Calculated properties

When Pd4Cu3Ge2 (space group C2/m) is calculated with DFT-r2SCAN, the ε′(633 nm) is -7.1 and the imaginary dielectric function ε$_2$(633 nm) is 11. When cubic ReO$_3$ (space group Pm$\bar{3}$m) is calculated with DFT-r2SCAN, the ε′(633 nm) is -3.3 and the imaginary dielectric function ε$_2$(633 nm) is 0.52. When Ca$_2$InSn (space group P2$_1$/m) is calculated with DFT-r2SCAN, the ε′(633 nm) is 5.8 and the imaginary dielectric function ε$_2$(633 nm) is 21. When NaMg4Pd5 (space group P4/mmm) is calculated with DFT-r2SCAN, the ε′(633 nm) is -10 and the imaginary dielectric function ε$_2$(633 nm) is 12. We ran DFT-r2SCAN on LaMg$_2$Ga (space group Cmcm) and found that its ε′(633 nm) is -8.6 and its imaginary dielectric function ε$_2$(633 nm) is 26. We ran DFT-r2SCAN on LaIrPO (space group P4/nmm) and found that its ε′(633 nm) is 7.9 and its imaginary dielectric function ε$_2$(633 nm) is 4.8. When Y$_4$GeSiC (space group Cmcm) is calculated with DFT-r2SCAN, the ε′(633 nm) is 8.4 and the imaginary dielectric function ε$_2$(633 nm) is 17. When Zr$_3$GaAl$_3$ (space group C2/m) is calculated with DFT-r2SCAN, the ε′(633 nm) is 3.5 and the imaginary dielectric function ε$_2$(633 nm) is 18. We ran r2SCAN+rVV10 on Ba$_4$Pt$_2$Bi$_5$ (space group P2/m) and found that its ε′(633 nm) is 1.1 and its imaginary dielectric function ε$_2$(633 nm) is 12. When Y4SiCSb (space group Cmcm) is calculated with DFT-r2SCAN, the ε′(633 nm) is 7.9 and the imaginary dielectric function ε$_2$(633 nm) is 12. When SrLaAu$_4$ (space group Immm) is calculated with DFT-r2SCAN, the ε′(633 nm) is -5.2 and the imaginary dielectric function ε$_2$(633 nm) is 11. When Sr$_2$Pd$_3$Ga (space group P6$_3$/mmc) is calculated with DFT-r2SCAN, the ε′(633 nm) is -4.4 and the imaginary dielectric function ε$_2$(633 nm) is 14. We ran DFT-r2SCAN on TiRhPtCu (space group F$\bar{4}$3m) and found that its ε′(633 nm) is 11 and its imaginary dielectric function ε$_2$(633 nm) is 18. We ran DFT-r2SCAN on Pt$_5$ZnP (space group P4/mmm) and found that its ε′(633 nm) is 0.79 and its imaginary dielectric function ε$_2$(633 nm) is 33. We ran DFT-r2SCAN on Fe$_5$Sn (space group P$\bar{3}$m1) and found that its ε′(633 nm) is -4.0 and its imaginary dielectric function ε$_2$(633 nm) is 15. When Sr$_2$Ir$_3$AgGa$_4$ (space group P$\bar{4}$m2) is calculated with DFT-r2SCAN, the ε′(633 nm) is -6.1 and the imaginary dielectric function ε$_2$(633 nm) is 18. We ran DFT-r2SCAN on HfRu$_4$Al$_3$ (space group Pmmm) and found that its ε′(633 nm) is 3.5 and its imaginary dielectric function ε$_2$(633 nm) is 8.1. We ran DFT-r2SCAN on DyMn6Ge6 (space group P6/mmm) and found that its ε′(633 nm) is 3.9 and its imaginary dielectric function ε$_2$(633 nm) is 25. We ran DFT-r2SCAN on CaAu2Zn2In (space group P-3m1) and found that its ε′(633 nm) is -12 and its imaginary dielectric function ε$_2$(633 nm) is 18. When ScCo$_2$Al (space group Pmma) is calculated with DFT-r2SCAN, the ε′(633 nm) is -0.20 and the imaginary dielectric function ε$_2$(633 nm) is 23. We ran DFT-r2SCAN on YRh$_2$Si$_4$ (space group Pnma) and found that its ε′(633 nm) is 12 and its imaginary dielectric function ε$_2$(633 nm) is 17. We ran DFT-r2SCAN on LaIr$_2$Al$_{10}$ (space group Cmcm) and found that its ε′(633 nm) is 5.1 and its imaginary dielectric function ε$_2$(633 nm) is 33. When Y2HfAu6 (space group C2/m) is calculated with DFT-r2SCAN, the ε′(633 nm) is 2.9 and the imaginary dielectric function ε$_2$(633 nm) is 17. When CaGa (space group Cmcm) is calculated with DFT-r2SCAN, the ε′(633 nm) is -5.7 and the imaginary dielectric function ε$_2$(633 nm) is 16.